Relaxed structures from a DFT study of these cases:
- rutile TiO2 with 4 Sb for Ti and 1 Ti vacancy in 16 formula units; lowest arrangement found, stress-free
- anatase TiO2 with 4 Sb for Ti and 1 Ti vacancy in 16 formula units; lowest arrangement found, stress-free
- α-PbO2-type TiO2 with 4 Sb for Ti and 1 Ti vacancy in 16 formula units; lowest arrangement found, stress-free

They can include metastable forms, forms that only their symmetry keeps from distorting, and reference structures, such as a clean host or a free molecule. Many lattices were held, and may come from another functional. Learned potentials proposed many of the starting structures, and made any amorphous part.

A crystal, started in the rutile structure (Ti11Sb4O32), loosely relaxed in PBEsol with the lattice free:
{"group": "C2", "cell": {"a": 11.946, "b": 13.052, "c": 8.898, "beta": 132.17}, "sites": [["O", "2a", 0, 0.1524, 0], ["O", "2a", 0, 0.3487, 0], ["O", "2a", 0, 0.6531, 0], ["O", "2a", 0, 0.8506, 0], ["O", "2b", 0, 0.0908, 0.5], ["O", "2b", 0, 0.4117, 0.5], ["O", "2b", 0, 0.5995, 0.5], ["O", "2b", 0, 0.9029, 0.5], ["O", "4c", 0.0249, 0.25, 0.2908], ["O", "4c", 0.0282, 0.0017, 0.8065], ["O", "4c", 0.0286, 0.5002, 0.8031], ["O", "4c", 0.0293, 0.7519, 0.3039], ["O", "4c", 0.2217, 0.0002, 0.1935], ["O", "4c", 0.2251, 0.7507, 0.6957], ["O", "4c", 0.2255, 0.502, 0.197], ["O", "4c", 0.2353, 0.2526, 0.7104], ["O", "4c", 0.2472, 0.6531, 0.9957], ["O", "4c", 0.2482, 0.8491, 0.9955], ["O", "4c", 0.2486, 0.4051, 0.4992], ["O", "4c", 0.2494, 0.0974, 0.5008], ["Sb", "2a", 0, 0.5008, 0], ["Sb", "2b", 0, 0.7512, 0.5], ["Sb", "4c", 0.2417, 0.2513, 0.5], ["Ti", "2a", 0, 0.997, 0], ["Ti", "4c", 0.1152, 0.2466, 0.9793], ["Ti", "4c", 0.1182, 0.4942, 0.4948], ["Ti", "4c", 0.1235, 0.0082, 0.5052], ["Ti", "4c", 0.1381, 0.7522, 0.02], ["Ti", "4c", 0.2401, 0.9989, 0.9999]]}

A crystal, started in the rutile structure (Ti11Sb4O32), relaxed in PBEsol with the lattice free:
{"group": "C2/m", "cell": {"a": 13.043, "b": 11.944, "c": 9.275, "beta": 134.62}, "sites": [["O", "4i", 0.1495, 0.5, 0.495], ["O", "4i", 0.1522, 0.5, 0.0006], ["O", "4i", 0.1564, 0, 0.5066], ["O", "4i", 0.1601, 0, 0.9997], ["O", "8j", 0.0972, 0.3727, 0.1956], ["O", "8j", 0.0975, 0.3756, 0.6933], ["O", "8j", 0.0977, 0.1265, 0.6974], ["O", "8j", 0.1057, 0.1301, 0.2099], ["O", "8j", 0.1509, 0.2495, 0.4998], ["O", "8j", 0.1538, 0.249, 0], ["Sb", "2b", 0, 0.5, 0], ["Sb", "2c", 0, 0, 0.5], ["Sb", "4g", 0, 0.2419, 0], ["Ti", "2d", 0, 0.5, 0.5], ["Ti", "4h", 0, 0.2601, 0.5], ["Ti", "8j", 0.24, 0.121, 0.9943], ["Ti", "8j", 0.2428, 0.1267, 0.4796]]}

A crystal, started in the rutile structure (Ti11Sb4O32), relaxed in r2SCAN+rVV10 with the lattice free:
{"group": "C2/m", "cell": {"a": 13.007, "b": 11.958, "c": 9.245, "beta": 134.64}, "sites": [["O", "4i", 0.1494, 0.5, 0.4951], ["O", "4i", 0.1516, 0.5, 0.0004], ["O", "4i", 0.1557, 0, 0.5063], ["O", "4i", 0.1596, 0, 0], ["O", "8j", 0.0969, 0.3729, 0.1948], ["O", "8j", 0.0976, 0.1258, 0.697], ["O", "8j", 0.0976, 0.3754, 0.6937], ["O", "8j", 0.1051, 0.1305, 0.2092], ["O", "8j", 0.1509, 0.2496, 0.5], ["O", "8j", 0.1532, 0.249, 0], ["Sb", "2b", 0, 0.5, 0], ["Sb", "2c", 0, 0, 0.5], ["Sb", "4g", 0, 0.2423, 0], ["Ti", "2d", 0, 0.5, 0.5], ["Ti", "4h", 0, 0.2588, 0.5], ["Ti", "8j", 0.2406, 0.1209, 0.9963], ["Ti", "8j", 0.2424, 0.1265, 0.4794]]}

A crystal, started in the rutile structure (Ti11Sb4O32), relaxed in LDA with the lattice free:
{"group": "C2/m", "cell": {"a": 12.929, "b": 11.852, "c": 9.189, "beta": 134.65}, "sites": [["O", "4i", 0.1481, 0.5, 0.493], ["O", "4i", 0.1524, 0.5, 0.0007], ["O", "4i", 0.1573, 0, 0.5083], ["O", "4i", 0.159, 0, 0.9995], ["O", "8j", 0.0973, 0.3724, 0.196], ["O", "8j", 0.0977, 0.1267, 0.6977], ["O", "8j", 0.0981, 0.3756, 0.6941], ["O", "8j", 0.1063, 0.1293, 0.2107], ["O", "8j", 0.1507, 0.2492, 0.4997], ["O", "8j", 0.1537, 0.2496, 0.9999], ["Sb", "2b", 0, 0.5, 0], ["Sb", "2c", 0, 0, 0.5], ["Sb", "4g", 0, 0.241, 0], ["Ti", "2d", 0, 0.5, 0.5], ["Ti", "4h", 0, 0.2592, 0.5], ["Ti", "8j", 0.2406, 0.121, 0.9962], ["Ti", "8j", 0.244, 0.1264, 0.4817]]}

A crystal, started in the columbite structure (32 O, 4 Sb and 11 Ti atoms), loosely relaxed in PBEsol with the lattice free:
47
Lattice="4.5807 5.5556 0.0087 4.5998 -5.5714 0.0048 -0.0145 -0.0035 -9.9321" pbc="T T T"
O 3.335 -3.448 -9.551
O 8.123 -0.688 -9.551
O 3.512 -0.655 -9.481
O 3.311 2.107 -9.54
Sb 4.558 -4.747 -8.637
Ti 2.22 -1.831 -8.619
Ti 4.556 1.033 -8.612
Ti 6.921 -1.88 -8.54
O 1.154 -0.591 -7.989
O 5.793 2.157 -7.852
O 5.787 -3.424 -7.846
O 5.613 -0.633 -7.839
O 3.339 -2.105 -7.054
O 8.002 0.758 -7.069
O 3.203 3.344 -7.106
O 3.556 0.647 -7.045
Ti 4.621 -1.008 -6.287
Ti 2.299 1.825 -6.264
Ti 6.887 1.87 -6.177
O 5.839 -2.094 -5.361
O 5.645 0.65 -5.394
O 1.159 0.78 -5.328
O 5.959 3.35 -5.287
O 3.394 -3.405 -4.558
O 3.559 -0.62 -4.589
O 3.381 2.199 -4.575
O 7.988 -0.584 -4.377
Sb 4.621 -4.722 -3.758
Ti 2.25 -1.887 -3.847
Ti 6.952 -1.879 -3.814
Sb 4.591 0.897 -3.75
O 1.04 -0.659 -2.854
O 5.628 -0.655 -2.862
O 5.835 2.142 -2.852
O 5.844 -3.433 -2.841
O 3.512 0.645 -2.066
O 3.331 3.415 -2.074
O 3.34 -2.178 -2.047
O 8.136 0.657 -2.017
Sb 4.569 -0.913 -1.179
Ti 6.957 1.84 -1.21
Ti 2.196 1.909 -1.187
Ti 4.587 4.469 -1.24
O 5.835 -2.182 -0.388
O 5.628 0.644 -0.376
O 1.033 0.665 -0.439
O 5.825 3.416 -0.389

A crystal, started in the columbite structure (32 O, 4 Sb and 11 Ti atoms), loosely relaxed in PBEsol with the lattice free:
47
Lattice="4.5882 5.5591 0.0095 4.5925 -5.5626 0.0078 -0.0188 -0.0015 -9.9261" pbc="T T T"
O 3.323 -3.457 -9.547
O 3.519 -0.661 -9.519
O 8.134 -0.679 -9.528
O 3.334 2.112 -9.496
Sb 4.546 -4.728 -8.602
Ti 2.254 -1.83 -8.618
Ti 4.626 0.956 -8.575
Ti 6.904 -1.835 -8.482
O 1.163 -0.599 -7.998
O 5.797 -3.417 -7.831
O 5.596 -0.617 -7.825
O 5.796 2.155 -7.848
O 3.212 3.354 -7.074
O 3.334 -2.093 -7.044
O 3.553 0.65 -7.034
O 7.997 0.765 -7.04
Ti 4.536 -0.963 -6.182
Ti 2.311 1.832 -6.233
Ti 6.856 1.873 -6.157
O 5.809 -2.098 -5.367
O 5.618 0.66 -5.366
O 1.165 0.762 -5.329
O 5.966 3.352 -5.269
O 3.389 -3.419 -4.553
O 3.564 -0.626 -4.57
O 3.361 2.168 -4.541
O 8.002 -0.603 -4.417
Ti 6.878 -1.816 -3.851
Sb 4.604 -4.755 -3.776
Ti 2.295 -1.873 -3.843
Ti 4.631 1.037 -3.83
O 5.815 -3.419 -2.866
O 5.624 -0.658 -2.898
O 5.847 2.089 -2.853
O 1.044 -0.674 -2.844
O 3.344 -2.187 -2.058
O 3.519 0.616 -2.119
O 3.337 3.4 -2.074
O 8.144 0.644 -2.035
Ti 6.949 1.834 -1.255
Sb 4.59 -0.901 -1.24
Sb 2.295 1.894 -1.218
Ti 4.631 4.483 -1.213
O 5.824 -2.182 -0.358
O 1.034 0.604 -0.428
O 5.639 0.634 -0.385
O 5.835 3.406 -0.402

A crystal, started in the columbite structure (Ti11Sb4O32), loosely relaxed in PBEsol with the lattice free:
{"group": "C2", "cell": {"a": 9.182, "b": 11.138, "c": 9.918, "beta": 90.29}, "sites": [["O", "4c", 0.1115, 0.0626, 0.4126], ["O", "4c", 0.1124, 0.5615, 0.9193], ["O", "4c", 0.1133, 0.9466, 0.6686], ["O", "4c", 0.114, 0.4422, 0.1623], ["O", "4c", 0.1145, 0.0613, 0.9134], ["O", "4c", 0.1152, 0.9446, 0.1663], ["O", "4c", 0.1276, 0.4492, 0.6812], ["O", "4c", 0.128, 0.571, 0.4133], ["O", "4c", 0.1315, 0.6952, 0.6654], ["O", "4c", 0.1337, 0.1978, 0.6672], ["O", "4c", 0.1353, 0.8112, 0.4139], ["O", "4c", 0.1354, 0.3098, 0.9155], ["O", "4c", 0.1354, 0.8065, 0.9173], ["O", "4c", 0.1356, 0.6928, 0.1624], ["O", "4c", 0.1371, 0.1935, 0.162], ["O", "4c", 0.1493, 0.3035, 0.4075], ["Sb", "2a", 0, 0.9224, 0], ["Sb", "2b", 0, 0.925, 0.5], ["Sb", "4c", 0.0034, 0.5768, 0.2559], ["Ti", "2a", 0, 0.4048, 0], ["Ti", "4c", 0.0019, 0.1004, 0.7515], ["Ti", "4c", 0.2391, 0.6705, 0.9984], ["Ti", "4c", 0.2453, 0.333, 0.2617], ["Ti", "4c", 0.2459, 0.34, 0.7467], ["Ti", "4c", 0.2497, 0.6719, 0.5024]]}

A crystal, started in the columbite structure (32 O, 4 Sb and 11 Ti atoms), loosely relaxed in PBEsol with the lattice free:
47
Lattice="4.5905 5.5698 0.013 4.5905 -5.5698 0.0093 -0.024 -0.0033 -9.9022" pbc="T T T"
O 3.347 -3.434 -9.537
O 8.133 -0.665 -9.533
O 3.58 -0.643 -9.538
O 3.346 2.114 -9.535
Ti 2.262 -1.748 -8.749
Ti 4.573 0.972 -8.719
Sb 4.556 -4.724 -8.615
Ti 6.937 -1.912 -8.548
O 1.174 -0.583 -8.013
O 5.799 2.175 -7.883
O 5.802 -3.421 -7.83
O 5.637 -0.637 -7.833
O 3.36 -2.103 -7.092
O 3.595 0.647 -7.058
O 3.231 3.343 -7.113
O 8.042 0.644 -7.011
Ti 4.667 -0.973 -6.289
Ti 2.377 1.818 -6.254
Sb 6.878 1.965 -6.219
O 5.859 -2.071 -5.366
O 5.664 0.636 -5.371
O 1.209 0.774 -5.338
O 5.986 3.381 -5.209
O 3.438 -3.384 -4.564
O 3.588 -0.608 -4.57
O 3.417 2.207 -4.567
O 8.023 -0.567 -4.376
Sb 4.65 -4.718 -3.78
Ti 6.941 -1.83 -3.808
Ti 2.316 -1.807 -3.722
Sb 4.607 0.904 -3.681
O 5.857 -3.423 -2.863
O 1.074 -0.643 -2.851
O 5.638 -0.645 -2.848
O 5.883 2.157 -2.838
O 3.38 -2.153 -2.079
O 3.36 3.436 -2.083
O 3.532 0.67 -2.042
O 8.179 0.663 -2.029
Ti 4.627 -1.064 -1.203
Ti 6.933 1.787 -1.21
Ti 2.248 1.853 -1.239
Ti 4.561 4.501 -1.245
O 5.86 -2.155 -0.434
O 1.059 0.681 -0.446
O 5.682 0.664 -0.404
O 5.868 3.443 -0.429

A crystal, started in the columbite structure (Ti11Sb4O32), relaxed in PBEsol with the lattice free:
{"group": "C2", "cell": {"a": 9.183, "b": 11.147, "c": 9.915, "beta": 90.25}, "sites": [["O", "4c", 0.1107, 0.558, 0.1625], ["O", "4c", 0.1127, 0.9386, 0.9193], ["O", "4c", 0.1131, 0.555, 0.6624], ["O", "4c", 0.1135, 0.0579, 0.1624], ["O", "4c", 0.1137, 0.4403, 0.4164], ["O", "4c", 0.1182, 0.4398, 0.9187], ["O", "4c", 0.1276, 0.929, 0.4131], ["O", "4c", 0.1287, 0.0505, 0.6818], ["O", "4c", 0.1304, 0.8044, 0.6652], ["O", "4c", 0.1312, 0.301, 0.6655], ["O", "4c", 0.1347, 0.8069, 0.1632], ["O", "4c", 0.1359, 0.6938, 0.919], ["O", "4c", 0.1363, 0.3053, 0.1627], ["O", "4c", 0.1363, 0.1905, 0.9154], ["O", "4c", 0.1366, 0.6873, 0.4145], ["O", "4c", 0.1499, 0.1973, 0.4075], ["Sb", "4c", 0.0012, 0.4192, 0.7523], ["Sb", "4c", 0.003, 0.9232, 0.2558], ["Ti", "2a", 0, 0.0959, 0], ["Ti", "2a", 0, 0.5986, 0], ["Ti", "2b", 0, 0.5931, 0.5], ["Ti", "4c", 0.2417, 0.8334, 0.0015], ["Ti", "4c", 0.2427, 0.1707, 0.2602], ["Ti", "4c", 0.2429, 0.1636, 0.744], ["Ti", "4c", 0.2474, 0.332, 0.4967]]}

A crystal, started in the columbite structure (Ti11Sb4O32), loosely relaxed in r2SCAN+rVV10 with the lattice free:
{"group": "C2", "cell": {"a": 9.16, "b": 11.128, "c": 9.905, "beta": 90.19}, "sites": [["O", "4c", 0.1112, 0.5573, 0.163], ["O", "4c", 0.1128, 0.9386, 0.9179], ["O", "4c", 0.1131, 0.5545, 0.663], ["O", "4c", 0.1134, 0.0571, 0.163], ["O", "4c", 0.1136, 0.4405, 0.4155], ["O", "4c", 0.1181, 0.4398, 0.9178], ["O", "4c", 0.1274, 0.9298, 0.4131], ["O", "4c", 0.1279, 0.0504, 0.6802], ["O", "4c", 0.1301, 0.8048, 0.6652], ["O", "4c", 0.1309, 0.3018, 0.666], ["O", "4c", 0.1339, 0.8074, 0.1637], ["O", "4c", 0.1355, 0.3058, 0.1629], ["O", "4c", 0.1356, 0.6937, 0.9189], ["O", "4c", 0.136, 0.1905, 0.9154], ["O", "4c", 0.1363, 0.6878, 0.4147], ["O", "4c", 0.1483, 0.1972, 0.4077], ["Sb", "4c", 0.0011, 0.4193, 0.7524], ["Sb", "4c", 0.0029, 0.9233, 0.2565], ["Ti", "2a", 0, 0.095, 0], ["Ti", "2a", 0, 0.5981, 0], ["Ti", "2b", 0, 0.5926, 0.5], ["Ti", "4c", 0.2414, 0.8334, 0.0016], ["Ti", "4c", 0.242, 0.1703, 0.261], ["Ti", "4c", 0.2423, 0.1629, 0.7437], ["Ti", "4c", 0.2473, 0.3324, 0.4971]]}

A crystal, started in the columbite structure (Ti11Sb4O32), loosely relaxed in LDA with the lattice free:
{"group": "C2", "cell": {"a": 9.11, "b": 11.042, "c": 9.834, "beta": 90.24}, "sites": [["O", "4c", 0.1109, 0.5581, 0.1625], ["O", "4c", 0.1124, 0.9389, 0.9193], ["O", "4c", 0.1134, 0.5551, 0.6626], ["O", "4c", 0.1134, 0.4409, 0.4167], ["O", "4c", 0.1139, 0.0576, 0.1622], ["O", "4c", 0.118, 0.4404, 0.9193], ["O", "4c", 0.1279, 0.9295, 0.4138], ["O", "4c", 0.1291, 0.0503, 0.6813], ["O", "4c", 0.1308, 0.8038, 0.6652], ["O", "4c", 0.1314, 0.3011, 0.6657], ["O", "4c", 0.1346, 0.8065, 0.1635], ["O", "4c", 0.1362, 0.3051, 0.1626], ["O", "4c", 0.1362, 0.6938, 0.9182], ["O", "4c", 0.1364, 0.191, 0.9153], ["O", "4c", 0.1366, 0.688, 0.4145], ["O", "4c", 0.1483, 0.1972, 0.4078], ["Sb", "4c", 0.0012, 0.4191, 0.7524], ["Sb", "4c", 0.0029, 0.9231, 0.2565], ["Ti", "2a", 0, 0.0954, 0], ["Ti", "2a", 0, 0.5984, 0], ["Ti", "2b", 0, 0.593, 0.5], ["Ti", "4c", 0.242, 0.8331, 0.0013], ["Ti", "4c", 0.2426, 0.1701, 0.2601], ["Ti", "4c", 0.2434, 0.1641, 0.7441], ["Ti", "4c", 0.2467, 0.3314, 0.4964]]}
